With r2SCAN, we obtain for trigonal WTiC [P3m1, No. 156] a ⟨ρλ⟩ (orientational average) of 52.38 10⁻¹⁶ Ω m², a bulk resistivity × MFP, basal plane of 56.21 10⁻¹⁶ Ω m², a product of resistivity and electron mean free path along the c direction of 46.10 10⁻¹⁶ Ω m², a Poisson's ratio (Hill) of 0.282, an isotropic aggregate VP of 6.330 km/s and a polycrystalline transverse sound velocity of 3.489 km/s.
Calculations on CsCl-type AlRu (at p = 12 GPa) with PET-OMAD-S (machine-learned potential) (remark: without LO-TO splitting) yield a highest phonon wavenumber at q = 0 (without LO–TO splitting) of 352 cm⁻¹.